First-principles data

the gas-phase dissociation SnMe3(OSiH3)⁺ → SnMe3 + SiH3O⁺ (rearranged) by ωB97M-V//ωB97X-D3(BJ) (remark: not checked against measurements) → D(0 K) 1.54 eV
gas-phase dissociation SnF4(thf)⁺ (in loosely held pieces) → SnF3(thf)⁺ + F, thf: tetrahydrofuran by ωB97M-V//ωB97X-D3(BJ) (remark: not checked against measurements) → D(0 K) 2.16 eV
gas-phase dissociation Mg(NH2)(NEt2)⁻ → Mg(NEt2) + NH2⁻ by ωB97M-V//ωB97X-D3(BJ) (remark: not checked against measurements) → D(0 K) 3.09 eV
gas-phase dissociation TeMe(NHMe)⁺ → Te(NHMe)⁺ + CH3 by ωB97M-V//ωB97X-D3(BJ) (remark: not checked against measurements; a ground state's spin is unsure; spin-contaminated) → D(0 K) 2.55 eV
gas-phase dissociation InMe(OEt)⁻ → In(OEt) + CH3⁻ by ωB97M-V//ωB97X-D3(BJ) (remark: not checked against measurements) → D(0 K) 2.38 eV
gas-phase dissociation CoMe(CO)2⁻ → CoMe(CO)⁻ + CO by ωB97M-V//ωB97X-D3(BJ) (remark: not checked against measurements; unsure, as CCSD(T) disagrees; spin-contaminated) → D(0 K) 0.80 eV
gas-phase dissociation P(vinyl)2⁺ → P(vinyl)⁺ (rearranged) + C2H3 by ωB97M-V//ωB97X-D3(BJ) (remark: not checked against measurements) → D(0 K) 4.56 eV
the gas-phase dissociation MoCp2(NH2)2⁺ (rearranged) → MoCp(NH2)2 + Cp⁺ by ωB97M-V//ωB97X-D3(BJ) (remark: not checked against measurements; a ground state's spin is unsure) → D(0 K) 4.70 eV